DFT results

PtPd3Ga4 intermetallic in No. 146
functional: PBEsol+SOC
near-Fermi-level density of states (DOS, window half-width ≈ 0.2 eV): 0.245 states/eV per atom